According to DFT (PBEsol), rutile TiO2 with 1 Zn_Ti and 2 H_i per 8-f.u. cell (most stable of the configurations tested, unstressed, monoclinic Cm, axes as in ideal rutile with a ≤ b) (remark: not checked against measurements) has a unit cell parameter a of 4.549 Å, a lattice constant b of 4.735 Å, a c lattice parameter of 2.958 Å, a formula-unit volume of 31.84 Å3 and a maximum deviation of the cell angles from 90° of 1.3 deg.

According to DFT-LDA, polar orthorhombic (space group No. 29) HfO2 co-substituted with Gd (6.25% of cation sites) and Si (3.12% of cation sites) plus compensating O-site vacancies (1.56% of O sites) (zero stress, one Hf29Gd2SiO63 special quasirandom structure (SQS)) (remark: not checked against measurements) has an a lattice parameter of 5.189 Å, a b of 4.999 Å and a c-axis lattice constant of 5.026 Å.

According to DFT (PBEsol), zinc blende Al0.67Sc0.33N with Ca on 4.17% of the cation sites and O on 4.17% of the anion sites (stress-free, one quasi-random Al30Sc16Ca2N46O2 cell) (remark: not checked against measurements) has an a lattice parameter of 4.563 Å.

According to DFT-LDA, layered hexagonal (held flat) GaN with Mg on 4.17% of the cation sites and Si on 4.17% of the cation sites (stress-free, one quasi-random Ga44Mg2Si2N48 cell) (remark: not checked against measurements) has an a lattice parameter of 3.280 Å and a c-axis lattice constant of 4.626 Å.